DFT results

At the DFT-r2SCAN level, L10 CoPt(100) (Co-terminated, with Pt beneath) shows a vacuum work function of 4.3 eV. According to DFT-r2SCAN, Ni7PdSi8(010) (P-1) (Ni-terminated, with Si and Ni beneath) has a vacuum work function of 4.8 eV. At the DFT-r2SCAN level, the (001) surface of Sc5S7 (C2/m) (ending in S over Sc) shows a vacuum work function of 4.6 eV. At the DFT-r2SCAN level, ScPdZn(010) (Cmcm) (Pd-terminated, with Sc beneath) shows a vacuum work function of 3.8 eV. At the DFT-r2SCAN level, the (110) surface of BiRuO4 (C2/c) (ending in O over Ru) shows a vacuum work function of 5.5 eV. According to DFT-r2SCAN, the (11-1) surface of SrLa3Cr4O12 (Cm) (ending in 1.5 O (out of 2 O) over 2 Cr, 2 O and La2O4) has a vacuum work function of 4.9 eV. According to DFT-r2SCAN, YMn8Fe4(20-1) (Cm) (YFe2-terminated, with 2 Mn, Mn and Mn beneath) has a vacuum work function of 3.5 eV. At the DFT-r2SCAN level, Sc6Sn2C(111) (Fm-3m) (Sc3Sn-terminated, with C beneath) shows a vacuum work function of 3.7 eV. According to DFT-r2SCAN, alpha-V3S(101) (V-terminated, with V and V beneath) has a vacuum work function of 3.6 eV. At the DFT-r2SCAN level, the (011) surface of VIr2Al8 (Immm) (ending in half a plane of V over Al) shows a vacuum work function of 3.5 eV. At the DFT-r2SCAN level, skutterudite SrRu4Sb12(211) (Sb-terminated, with Sb and Sb beneath) shows a vacuum work function of 4.6 eV. According to DFT-r2SCAN, TbIrGe2(103) (Immm) (TbGe2-terminated, with 2 Ge beneath) has a vacuum work function of 4.0 eV. According to DFT-r2SCAN, epsilon-Ni3N(0001) (N-terminated, with 3 Ni beneath) has a vacuum work function of 5.6 eV. According to DFT-r2SCAN, the (110) surface of Mn3InC (Pm-3m) (ending in half a plane of Mn over MnInC) has a vacuum work function of 4.0 eV. At the DFT-r2SCAN level, the (001) surface of TiFeP (Pnma) (ending in Ti over P) shows a vacuum work function of 4.0 eV. According to DFT-r2SCAN, Remeika phase La3Rh4Sn13(100) (terminated by 2 Sn, with 2 Sn and LaRh4 beneath) has a vacuum work function of 4.2 eV. According to DFT-r2SCAN, the (100) surface of VRhZn (P4/nmm) (ending in VRhZn over VRhZn) has a vacuum work function of 4.2 eV. According to DFT-r2SCAN, Zr8C3N2(001) (C2/m) (C-terminated, with 4 Zr beneath) has a vacuum work function of 4.8 eV. At the DFT-r2SCAN level, La2NiGa10(101) (I4/mmm) (La-terminated, with Ga beneath) shows a vacuum work function of 3.4 eV. According to DFT-r2SCAN, the (010) surface of Pd5Ga3 (Pbam) (ending in half a plane of Pd over PdGa) has a vacuum work function of 4.7 eV. According to r2SCAN+rVV10, Y8C3O(10-17) (R-3m) (terminated by 2 Y, with 2 Y, CO and 2 Y beneath) has a vacuum work function of 3.6 eV. At the DFT-r2SCAN level, AuSn(100) (P2_1/m) (Sn-terminated, with Au beneath) shows a vacuum work function of 4.4 eV. According to DFT-r2SCAN, Y3WB7(100) (Cmcm) (Y3WB7-terminated, with Y3WB7 beneath) has a vacuum work function of 3.9 eV. According to DFT-r2SCAN, Ba3Al2SnSi(001) (Imm2) (Ba-terminated, with Si beneath) has a vacuum work function of 1.7 eV.